Q: What does r2SCAN give for Hf3FeIr2 (space group P4/mmm, no. 123) (+2.4% (001) biaxial strain, out-of-plane dimension fixed) (remark: doubtful)?
A: The net magnetic moment is 0.3 μB per atom.

Task: estimate the HSE06 result for InGaAl4Sb4P2 (space group Cm, no. 8).
Answer: calculated band gap 0.8 eV

Q: What does HISS give for Ti2Fe2Ir2SnAl (space group P-4m2, no. 115) (under uniaxial strain of -2% in the [110] direction)?
A: The density of states within about 0.2 eV of the Fermi level is 0.103 states/eV per atom and the spin polarisation near the Fermi level is 97.90 %.

Q: What does r2SCAN give for Mg2WMoN4 (space group P-6m2, no. 187) (remark: doubtful)?
A: The lattice constant c is 10.54 Å.